Computed values

Ba2HoO6Ta (Fm-3m) by r2SCAN meta-GGA → average volume per atom 15 A^3/atom